DFT results

## the reactant complex of the gas-phase protolysis Mo((CH3)3CN)2Cl2 + CH3OH → Mo((CH3)3CN)2(CH3O)Cl + HCl, singlet
ωB97X-D3(BJ) results
S − S(separated reactants) at 298 K and 1 bar: -167.9 J/(mol K)
sum of Hirshfeld charges on the atoms of the first reactant: -0.14 e

## reactant complex of the gas-phase insertion TaH3Cp2 + SiCl2 → TaH2(SiHCl2)Cp2, singlet state
ωB97X-D3(BJ) results
S − S(separated reactants) at 298 K and 1 bar: -167.0 J/(mol K)
sum of Hirshfeld charges on the atoms of the first reactant: 0.29 e

## reactant complex of the gas-phase oxidative addition Ir(acac)(CO) + GeH4 → IrH(GeH3)(acac)(CO), singlet; acac: acetylacetonate
ωB97X-D3(BJ) results
S − S(separated reactants) at 298 K and 1 bar: -115.0 J/(mol K)
sum of Hirshfeld charges on the atoms of the first reactant: 0.05 e